DFT results

Formula, Space group, Case, Method, Remark, Density of states N(E) averaged over approximately EF ± 0.4 eV [states/eV per atom]
Mg2Au3, "P-3m1, no. 164", -, LAK, -, 0.299
Pd2LaGe2, "I4/mmm, no. 139", -, DFT-r2SCAN, -, 0.534
WNbS2Te2, "P-6m2, no. 187", -, rev-vdW-DF2, doubtful, 0.532
CdLi2SiGe2, "R3m, no. 160", "Pb at the Li position (Pb_{Li}) (site 2 of 2), sublattice concentration 1/8", DFT-PBE, -, 0.277
lanthanum aluminum germanide, "I4_1md, no. 109", "neutral Ge vacancy (V_{Ge}), periodic cell with 30 atoms", DFT-PBEsol, -, 0.406
AlFe2B2 MAB phase, -, "C at the B position (C_{B}), 25% C-doped", DFT-PBEsol, "doubtful: the average over energy may be far from the value at the Fermi level itself, and can even change the other way", 0.468
CaNi2As2, I4/mmm, "Si substituting for As, 1 in 10", DFT-PBE, -, 0.554
NbTaC2, "P4/mmm, no. 123", -, DFT-PBE, doubtful, 0.339
Si5C4Ge, "Cm, no. 8", "neutral H interstitial (H_{i}), periodic cell with 30 atoms", DFT-PBE, -, 0.069
Ru3TaTi2, "P4/mmm, no. 123", "neutral Ru on the Ti site (Ru_{Ti}), periodic cell with 24 atoms", DFT-PBE, -, 0.670
NbHf2VC4, "Pmmm, no. 47", "N at the C position (N_{C}) (next to 4 Hf and 2 V), 6.25% N-doped", vdW-DF-cx, -, 0.351
LaIBr, "P-6m2, no. 187", -, DFT (LDA), doubtful, 0.856
In2CO, R3m, "P substituting for O, 1 in 7", DFT (LDA), -, 0.177
1T-platinum diselenide, "P-3m1, no. 164", "Sn at the Pt position (Sn_{Pt}), biaxial ε∥ = +2.4% on (0001), doping level 1/9", PBE+D3(BJ), -, 0.290
LaCu2Si2, I4/mmm, -, DFT-PBE, -, 0.279
rock-salt vanadium carbide, -, "neutral H interstitial (H_{i}), periodic cell with 32 atoms", DFT-PBE, -, 0.494